DFT results

* Co$_5$Ru (space group Amm2), (100)-plane biaxial strain: +3%, cell clamped out of plane: DFT-PBEsol ⟨d$_{NN}$⟩ 2.483 Å, distance from cobalt to the closest atom in its first coordination shell 2.469 Å, maximum distance from Co to its first-shell neighbors 2.653 Å
* alpha-SnCsBr$_3$, (111)-plane biaxial strain: +2.4%, cell clamped out of plane: DFT-PBEsol ⟨d$_{NN}$⟩ 3.158 Å, distance from bromine to the closest atom in its first coordination shell 2.923 Å, maximum distance from Br to its first-shell neighbors 2.923 Å
* GeSi$_5$N$_8$ (space group I$\bar{4}$), (001)-plane biaxial strain: +3%, cell clamped out of plane: DFT-PBEsol ⟨d$_{NN}$⟩ 1.783 Å, distance from germanium to the closest atom in its first coordination shell 1.870 Å, maximum distance from Ge to its first-shell neighbors 1.870 Å
* MgCuSe2 (space group P3m1), +1.5% shear strain between [11-20] and [0001]: DFT-PBE ⟨d$_{NN}$⟩ 2.461 Å, distance from selenium to the closest atom in its first coordination shell 2.435 Å, maximum distance from Se to its first-shell neighbors 2.623 Å
* SnTiSr$_2$O$_6$ (space group I4/m), in the unit cell of Sr$_2$HfSnO$_6$: DFT-PBEsol ⟨d$_{NN}$⟩ 2.137 Å, average Ti-site bond length (6 nearest neighbors) 1.993 Å
* Rb2TaNbO6 (space group P4/mmm, no. 123), +3.6% shear strain between [110] and [001]: DFT-PBE ⟨d$_{NN}$⟩ 2.195 Å, distance from rubidium to the closest atom in its first coordination shell 2.835 Å, maximum distance from Rb to its first-shell neighbors 2.920 Å
* In2GaAl3S9, sheet: DFT-PBEsol ⟨d$_{NN}$⟩ 2.362 Å, thickness between the outermost atoms 5.974 Å, a-axis lattice constant 6.239 Å, average Al-site bond length (6 nearest neighbors) 2.488 Å
* Si$_2$CGe (space group P3m1), +2.25% uniaxial deformation along [1$\bar{1}$00], cell otherwise fixed: DFT-PBEsol ⟨d$_{NN}$⟩ 2.058 Å, distance from silicon to the closest atom in its first coordination shell 1.899 Å, maximum distance from Si to its first-shell neighbors 2.355 Å
* Ge3Si3N8 (space group C2), +2% biaxial strain in the (010) plane, other dimensions held: DFT-PBE ⟨d$_{NN}$⟩ 1.794 Å, distance from silicon to the closest atom in its first coordination shell 1.759 Å, maximum distance from Si to its first-shell neighbors 1.795 Å
* tetragonal SrTiO3 (space group I4/mcm), +1.5% biaxial strain in the (001) plane, other dimensions held: DFT-PBEsol ⟨d$_{NN}$⟩ 2.110 Å, distance from oxygen to the closest atom in its first coordination shell 1.954 Å, maximum distance from O to its first-shell neighbors 1.976 Å
* Sn$_2$ScKO$_6$ (space group Pmm2), (010)-plane biaxial strain: +1.5%, cell clamped out of plane: DFT-PBE ⟨d$_{NN}$⟩ 2.110 Å, distance from tin to the closest atom in its first coordination shell 1.995 Å, maximum distance from Sn to its first-shell neighbors 2.144 Å
* VZrHfN$_3$ (space group P3m1), under +4.5% shear between [11$\bar{2}$0] and [0001]: DFT-r2SCAN (remark: doubtful) ⟨d$_{NN}$⟩ 2.142 Å, distance from zirconium to the closest atom in its first coordination shell 2.194 Å, maximum distance from Zr to its first-shell neighbors 2.351 Å